Formula	Symmetry	System	Theory	Remark	Result	expt.
RuPd₂NiSi₈	Cm	-	PET-OMat-S (machine-learned potential)	-	Voigt–Reuss–Hill shear modulus 18.96 GPa; Young's modulus (Voigt–Reuss–Hill average) 54.36 GPa; νH 0.434; polycrystalline longitudinal elastic wave velocity vl 5.454 km s⁻¹; S-wave velocity of the polycrystalline material 1.866 km s⁻¹; θD^el 255.1 K	-
γ-germanium nitride	-	[001] axis strained uniaxially by +3%	HSE06@PBE	-	calculated band gap 3.07 eV	-
ZrSiC2	P63mc	-	DFT (PBEsol)	-	E_form 0.03 eV/atom	-
lead(II) oxide	-	ultrathin sheet, uniaxial strain εxx = +1%, x ∥ shortest lattice vector	r2SCAN meta-GGA	-	ionization potential (IP) 5.05 eV	-
HfZr₂GeO₈	Pmm2	-	SevenNet-l3i5 (machine-learned potential)	-	volume 11.3 Å^3/atom	-
MgCdSn₂O₆	R3	+2% equibiaxial strain in (0001)	DFT (PBE)	-	ε⊥ (normal to the (0001) plane) -1.590 %	-
Pt₃Au	Cmmm	-	DFT-LDA	-	mean density of states in a window of roughly ±0.2 eV centred on EF 1.163 states/eV per atom	-
w-aluminum nitride	-	-1.5% equibiaxial strain in (0001)	MEAM (force field)	-	ΔE vs. the undeformed cell 5.476 meV/atom; ⟨σ∥⟩ (tension positive) -5.725 GPa	-
berlinite (AlPO4)	P3121	-0.8% biaxial strain in the (11-20) plane	r2SCAN meta-GGA	doubtful	average nearest-neighbor distance 1.559 angstrom; ε⊥ (normal to the (112̄0) plane) 0.291 %	-
Ca₂SnZrO₆	Fm3̄m	at 20 GPa	rigid-ion Morse (force field)	without LO-TO splitting	highest Γ-point phonon frequency 1159 1/cm	-
ZrMoC₂	P4/mmm	-1.5% equibiaxial strain in (001)	r2SCAN meta-GGA	-	mean density of states in a window of roughly ±0.2 eV centred on EF 0.402 states/eV per atom; Fermi-surface average of vF 6.569 10⁵ m/s; ⟨σ∥⟩ (tension positive) -10.51 GPa	-
zinc-blende CdS	F-43m	-1% biaxial strain in the (001) plane	HSE06 hybrid DFT	-	calculated minimum direct band gap 1.825 eV	unstrained CdS (sphalerite, F-43m): band gap = 2.42 eV (298 K)